First-principles data

DFT (LDA) predicts that Sc3Zr (space group Pmmn) has a density of states within about 0.4 eV of the Fermi level of 1.575 states/eV per atom.